Simulation summary

Task: estimate the RPBE on rescaled r2SCAN geometries result for an additional O atom in a-Ta39Al14N47 (mean of the supercells, without zero-point correction) (remark: not checked against measurements; a most stable site has a host atom moved to another place, and a lower one may have been missed; a lower path may have been missed; an unconverged hop may be higher; the glass itself settled at a site, which makes this unsure; for H in metallic glasses such barriers are mostly above the measured ones; a learned potential made the glass).
Answer: energy barrier to diffusion E_diff 2.44 eV